{"compound": "KCd₄P₃", "space_group": "No. 166", "method": "r2SCAN meta-GGA", "static dielectric constant ε0": 26.3}
{"compound": "LiScMg₂Sn₂", "space_group": "No. 115", "method": "r²SCAN+rVV10", "static dielectric constant ε0": 17.2}
{"compound": "Li₂CN₂", "space_group": "No. 139", "method": "r2SCAN meta-GGA", "static dielectric constant ε0": 5.0}
{"compound": "BiHg₂BeF₇", "space_group": "No. 2", "method": "HSE06 hybrid DFT", "static dielectric constant ε0": 14.4}